We ran r2SCAN on HfZr₄N₄ (hafnium zirconium nitride) [No. 87] and found that its density is 8.29 g/cm³, its E_compound − E_competing phases is 27 meV per atom, its E_coh is 7.11 eV/atom and its electronic density of states at the Fermi level N(E_F) is 0.45 per eV per atom. When RbZr2Ir3Pd2Al2As2 [P-3m1] is calculated with r2SCAN, the density is 9.21 g/cm³, the E_compound − E_competing phases is 29 meV per atom, the E_coh is 5.47 eV/atom and the electronic density of states at the Fermi level N(E_F) is 0.27 per eV per atom. When Mn₃Pd₆Pb intermetallic [No. 12] is calculated with r2SCAN, the density is 10.69 g/cm³, the E_compound − E_competing phases is 25 meV per atom, the E_coh is 4.14 eV/atom and the electronic density of states at the Fermi level N(E_F) is 0.20 per eV per atom. When Li₂PrAlO₄ (lithium praseodymium aluminum oxide) [No. 121] is calculated with r2SCAN, the density is 4.64 g/cm³ and the E_compound − E_competing phases is 16 meV per atom.